DFT results

Ac(111)/RbLuSe2(11-20), lattice match 2
functional: r2SCAN+rVV10
shortest distance across the interface: 3.18 Å
interface dipole: 0.629 eV

P63/mmc NbSe2(0001) on F-43m AlSb(110)
functional: r2SCAN+rVV10
shortest distance across the interface: 2.41 Å
interface dipole: 1.70 eV